GGA-PBEsol gives Ge substituting for Si (next to 1 Nb, 5 Pt and 2 Si) in NbPt2Si3 (space group Pmc21) (1 in 12) a lattice parameter along the a axis of 3.563 angstrom, a unit-cell edge length b of 9.303 angstrom, a unit-cell parameter c of 5.495 angstrom, an avg. dopant–NN distance (8 neighbors) of 2.650 angstrom and a per-atom volume change ΔV/V$_0$ of 0.651 %. GGA-PBEsol gives SnGeO4 (space group Cmmm) a lattice parameter along the a axis of 6.450 angstrom, a unit-cell edge length b of 6.559 angstrom and a unit-cell parameter c of 3.056 angstrom.